Simulation summary

| formula | space group | theory | electronic density of states at the Fermi level N(EF) [per eV per atom] |
|---|---|---|---|
| orthorhombic Mg-Zr-Zn compound MgZr5Zn6 | Immm, No. 71 | r2SCAN | 0.52 |
| orthorhombic Nb-V-Ir compound Nb2VIr | Ama2, No. 40 | r2SCAN | 0.56 |
| monoclinic potassium platinum phosphide K3PtP2 | C2/c, No. 15 | r2SCAN+rVV10 | 0.13 |
| hexagonal manganese palladium germanide MnPdGe | P-62m, No. 189 | r2SCAN | 0.41 |
| cubic Ca-Mg-Sn compound Ca2MgSn | Fm-3m, No. 225 | r2SCAN | 0.36 |
| orthorhombic dysprosium nickel germanide DyNiGe | Pnma, No. 62 | r2SCAN | 0.55 |
| tetragonal Nb-W-Fe compound Nb5W4Fe | P4/mmm, No. 123 | r2SCAN | 0.59 |
| orthorhombic Mg-Cr-Al compound MgCr2Al10 | Cmcm, No. 63 | r2SCAN | 0.38 |
| rhombohedral Li1 O8 | R-3m, No. 166 | r2SCAN+rVV10 | 0.027 |
| orthorhombic S2 Se1 Ta1 | Pnma, No. 62 | r2SCAN | 0.17 |
| Y2Pt4AuGa3 | P-4m2 | r2SCAN | 0.39 |
| HfFeRh4Zn2 | P4/mmm | r2SCAN | 0.17 |